Computed values

When hexagonal CaHfSe3 (space group P6_3/mmc) is calculated with r²SCAN+rVV10, the wavelength of the reflectance dip is 740 nm and the minimum reflectance of the dip is 25 %. When cubic PuRh3 (space group Pm-3m) is calculated with DFT (r2SCAN), the absolute value of the spin moment μS at the Pu site (SOC included) is 3.75 μB. We ran DFT (r2SCAN) on Sr2Rh4Sb3As (space group P-4m2) and found that its DOS(EF) (with SOC) is 0.49 per eV per atom. When orthorhombic Sc2Se (space group Pnma) is calculated with DFT (r2SCAN), the average Bader volume of Sc is 16.2 Å^3 and the average Bader volume of Se is 28.6 Å^3. When monoclinic Rb2CoI4 (space group P2_1/m) is calculated with r²SCAN+U+rVV10, the average Bader volume of Rb is 30.3 Å^3, the average Bader volume of Co is 15.2 Å^3 and the average Bader volume of I is 54.3 Å^3. We ran DFT (r2SCAN) on orthorhombic TaNb2 (space group Cmmm) and found that its ΔEf is 0.00 eV atom⁻¹. When orthorhombic AuIn4S3 (space group Pmmn) is calculated with r²SCAN+rVV10, the DOS(EF) (with SOC) is 0.22 per eV per atom. We ran DFT (r2SCAN) on CuAu5Bi (space group P4/mmm) and found that its Cu 3d projected DOS at the Fermi level (states/eV per Cu atom) is 0.11, its Au 5d projected DOS at the Fermi level (states/eV per Au atom) is 0.11, its Bi 6s projected DOS at the Fermi level (states/eV per Bi atom) is 0.031 and its Bi 6p projected DOS at the Fermi level (states/eV per Bi atom) is 0.76. When NaI·2H2O (space group P-1) is calculated with r²SCAN+rVV10, the second-order elastic constant C24 is 0.5 GPa, the second-order elastic constant C25 is 0.6 GPa, the second-order elastic constant C26 is -0.2 GPa, the second-order elastic constant C34 is 1.1 GPa, the second-order elastic constant C35 is -0.6 GPa and the second-order elastic constant C36 is 0.5 GPa. We ran DFT (r2SCAN) on orthorhombic ZrTi2Ge (space group Cmcm) and found that its interband imaginary permittivity ε″ at 0.5 eV is 42, its interband imaginary permittivity ε″ at 0.75 eV is 28, its interband imaginary permittivity ε″ at 1 eV is 28, its interband imaginary permittivity ε″ at 1.25 eV is 26, its interband imaginary permittivity ε″ at 1.5 eV is 31 and its interband imaginary permittivity ε″ at 2 eV is 17. When NdAl2Ge2 (space group P-3m1) is calculated with DFT (r2SCAN), the interband imaginary permittivity ε″ at 0.5 eV is 2.0, the interband imaginary permittivity ε″ at 0.75 eV is 13, the interband imaginary permittivity ε″ at 1 eV is 27, the interband imaginary permittivity ε″ at 1.25 eV is 16, the interband imaginary permittivity ε″ at 1.5 eV is 14 and the interband imaginary permittivity ε″ at 2 eV is 13. We ran DFT (r2SCAN) on monoclinic La2HgOsO8 (space group C2/m) and found that its energy separation between the two highest valence bands is 0.18 eV. When PbVOBr4 (space group C2) is calculated with r²SCAN+U+rVV10, the average volume per atom is 24.9 Å^3/atom. We ran DFT (r2SCAN) on cubic Ni7Ge (space group Fm-3m) and found that its unscreened free-carrier plasma energy ħω_p is 3.91 eV, its plasmonic FOM (−Re ε/Im ε) at 633 nm is 0.44, its solar energy absorption of an opaque layer is 31 %, its T_vis of a 10 nm film is 22 % and its mean interband ε″ (800–2500 nm) is 63. We ran DFT (r2SCAN) on monoclinic CeDyHo2N4 (space group P2/m) and found that its average volume per atom is 14.8 Å^3/atom. We ran r²SCAN+SOC on Cs3SbF6 (space group R3) and found that its spin-orbit-induced spin splitting in the valence band is 0.00 meV and its CB spin splitting is 62 meV.